Simulation summary

compound, space group, system, theory, remark, electron work function [eV]
Co1 Sn4 (110), Ccce, 5.4 Å film, DFT-HSE06, -, 4.40
V2Te3, C2/m, "sheet, 2 layers", DFT (LDA), -, 4.84
Ba2 La1 Rh1 (100), P4/nmm, 6.1 Å film, DFT-HSE06, -, 2.44
Ba1 Mg1 Pd1 Sr1 (11-20), R3m, 6.9 Å film, AM05, -, 1.86
CmAs, -, "(001) slab, about 12 Å thick, with Sn for the outermost Cm", TM, -, 4.99
Sb1 Sc1 V1 (100), Pnma, 10.7 Å film, DFT-r2SCAN, doubtful, 3.15
HfCoSi, Pnma, "(001) surface, 14.0 Å film", HISS, -, 3.54
MgPd5Ag4, P4/mmm, "(110) surface, 8.9 Å film", vdW-DF-C09, -, 4.67